Computed values

When As₄Nb₃Se₄Ta (C2, No. 5) is calculated with r2SCAN+SOC, the density of states within about 0.4 eV of the Fermi level is 0.540 states/eV per atom.
We ran rev-vdW-DF2 on S₂Se₄Sn₃Te₂Ti (P3m1, No. 156) and found that its density of states within about 0.4 eV of the Fermi level is 0.515 states/eV per atom.
We ran r²SCAN on Fe₂MnNi₈ (C2/m, No. 12) and found that its density of states within about 0.4 eV of the Fermi level is 0.744 states/eV per atom, its spin polarisation near the Fermi level is -59.84 % and its largest spin moment on one atom is 3.546 μB.
When Ag₃BaGa₄PdSr (I2₁2₁2₁, No. 24) is calculated with r2SCAN+D3(BJ)-ATM, the density of states within about 0.4 eV of the Fermi level is 0.506 states/eV per atom.
We ran PBEsol on Au₉CrSc₂ (P4/mmm, No. 123) and found that its density of states within about 0.4 eV of the Fermi level is 0.635 states/eV per atom, its spin polarisation near the Fermi level is 3.96 % and its largest spin moment on one atom is 3.730 μB.
We ran N12 on CoFeGe₄Y₂ (C2, No. 5) (Amm2 order) and found that its density of states within about 0.4 eV of the Fermi level is 0.762 states/eV per atom.
We ran r²SCAN on La₄Pd₃Rh (P-1, No. 2) (-2% biaxial strain in the (001) plane) and found that its density of states within about 0.4 eV of the Fermi level is 0.692 states/eV per atom, its energy relative to the unstrained cell is 5.067 meV/atom and its mean in-plane stress, positive in tension is -1.702 GPa.
When LaMnNP (P4/nmm, No. 129) (no spin) is calculated with HSE06, the density of states within about 0.4 eV of the Fermi level is 0.388 states/eV per atom and the energy relative to the ferromagnetic start is 839.5 meV per Mn atom.